Calculated properties

Crystal  System  Theory  Remark  Result
the reaction Ru(hfac)2(CO)2(g) + CH3CH2OH(g) → Ru(s) + 2 Hhfac(g) + CH3CHO(g) + 2 CO(g)  Hhfac: hexafluoroacetylacetone (enol), hfac: hexafluoroacetylacetonate  rev-vdW-DF2  this method missed its lab check, putting depositions too far uphill  reaction energy (electronic) 2.79 eV; Gibbs free energy of reaction at 200 °C and 1 bar partial pressure of each gas 0.02 eV; Gibbs free energy of reaction at 300 °C and 1 bar partial pressure of each gas -0.50 eV; Gibbs free energy of reaction at 400 °C and 1 bar partial pressure of each gas -1.01 eV
bulk GaP (F-43m) in which S substitutes for 6.25% of the P (N_S = 1.5×10²¹ cm⁻³)  neutral dopants on a regular lattice, r2SCAN cell of the dopant-free crystal, SOC off  r2SCAN  the same calculation in HSE06 missed its lab check  optical effective mass for the same electron doping modeled by a rigid Fermi-level shift in the undoped host 0.402 m₀; bare plasma frequency ω_p of the pristine host under rigid-band n-type doping to the same carrier density 2.30 eV
aqueous [Zr(C3H3O4)(OH)(H2O)4]²⁺  pentagonal bipyramidal, singlet, ligand bound by 2 carboxyl O, protonated at carboxyl O; ligand, in any protonation state: malonate  ωB97M-V/SMD//B3LYP-D4 with no outer waters  -  min. WBI, Zr–O(ligand carboxyl) 0.39; greatest Wiberg BO of any Zr–O(carboxy) bond 0.59; Zr–OH Wiberg bond index 1.15; min. Zr–O(aqua) Wiberg bond order (WBO) 0.34; maximum Zr–OH₂ Wiberg bond index 0.38
amorphous InGaZnO4 (cooled at 3 K/ps)  O atom (neighbours Ga at 1.87 Å (which has 4 O), Zn at 1.97 Å (4 O), Zn at 2.00 Å (4 O), In at 2.20 Å (6 O)), defect-free, quenched sample 7, 1 eV broadening, energy scale calibrated to ZnO's measured peak  LAK with a full core hole on r2SCAN geometries  not checked against measurements; a learned potential made the glass  O K-edge absorption cross section at the 1st of 3 peaks 1.10 Mb; X-ray absorption cross-section σ at the 2nd of 3 O K-edge peaks 1.04 Mb; O K-edge NEXAFS cross section at the 3rd of 3 maxima 0.31 Mb
amorphous ternary oxide containing indium and gallium in a mole ratio of 1 to 2  O atom (bonded to 3 Ga; 2.59 Å from the defect) at interstitial H (charge +1; as a hydroxyl; nearest metals Ga at 2.3 Å, Ga at 2.7 Å, In at 2.7 Å, Ga at 2.8 Å and Ga at 2.9 Å)  r2SCAN  such values missed their lab check; a learned potential made the glass; includes a lasting rearrangement of the glass  ¹⁷O C_Q 4.27 MHz; quadrupolar asymmetry 0.07
gaseous SnCp  name: (cyclopentadienyl)tin  binary-encounter-Bethe (BEB) theory on Hartree-Fock orbitals with an ωB97M-V threshold  this method missed its lab check  maximum total EI cross section 16.1 Å²
GaN(10-10), with one OH on each top Ga and one H on each top N, after replacing 6.1 OH per nm² by F  0.99 nm² cell  r2SCAN+rVV10  from a provisional projection  initial mean ICOHP of intact Ga–N backbonds, surface Ga later bonded to 1 added F -5.52 eV; final-state average ICOHP of the unbroken back bonds to N of surface Ga atoms having 1 added F neighbors -5.58 eV
m-HfO2  Nb–Sr complex (NbHf–SrHf), charge 0, spin 1/2, about C1 symmetry, nucleus: O with 2 Hf at 2.03 to 2.09 Å, 1 O at 2.08 Å and 1 Sr at 2.37 Å, with the most spin  HSE06  this charge is never the stable one  N_p↑ − N_p↓ in the atom's PAW sphere 0.469 electrons